DFT results

Cs2I6Rb3Tl (C2/m, #12); r2SCAN+rVV10; mean atoms-in-molecules (AIM) basin volume for Cs: 41.1 Å³; mean atoms-in-molecules (AIM) basin volume for Rb: 31.0 Å³; mean atoms-in-molecules (AIM) basin volume for Tl: 36.9 Å³; mean atoms-in-molecules (AIM) basin volume for I: 62.2 Å³
Pb3SnTe4 (Pm-3m); r2SCAN+rVV10; mean atoms-in-molecules (AIM) basin volume for Pb: 27.3 Å³; mean atoms-in-molecules (AIM) basin volume for Sn: 27.1 Å³; mean atoms-in-molecules (AIM) basin volume for Te: 39.9 Å³
BaGa2Bi2 (I4/mmm); r2SCAN+rVV10; mean atoms-in-molecules (AIM) basin volume for Ba: 28.6 Å³; mean atoms-in-molecules (AIM) basin volume for Ga: 22.7 Å³; mean atoms-in-molecules (AIM) basin volume for Bi: 35.9 Å³
AsC2STi4 (P-6m2, #187); r²SCAN; mean atoms-in-molecules (AIM) basin volume for Ti: 8.8 Å³; mean atoms-in-molecules (AIM) basin volume for C: 13.7 Å³; mean atoms-in-molecules (AIM) basin volume for As: 21.1 Å³; mean atoms-in-molecules (AIM) basin volume for S: 19.1 Å³
MgO3Zn2 (Immm, #71); r²SCAN; mean atoms-in-molecules (AIM) basin volume for Mg: 4.5 Å³; mean atoms-in-molecules (AIM) basin volume for Zn: 8.5 Å³; mean atoms-in-molecules (AIM) basin volume for O: 12.0 Å³
Ca2Au3Zn2 (C2/m); r²SCAN; mean atoms-in-molecules (AIM) basin volume for Ca: 13.7 Å³; mean atoms-in-molecules (AIM) basin volume for Au: 27.6 Å³; mean atoms-in-molecules (AIM) basin volume for Zn: 16.8 Å³
Cr2GaV (P42/mmc, #131); r²SCAN; mean atoms-in-molecules (AIM) basin volume for V: 12.0 Å³; mean atoms-in-molecules (AIM) basin volume for Cr: 12.8 Å³; mean atoms-in-molecules (AIM) basin volume for Ga: 16.5 Å³
Tl2Au4S3 (Pmmn); r²SCAN; mean atoms-in-molecules (AIM) basin volume for Tl: 28.9 Å³; mean atoms-in-molecules (AIM) basin volume for Au: 23.4 Å³; mean atoms-in-molecules (AIM) basin volume for S: 23.4 Å³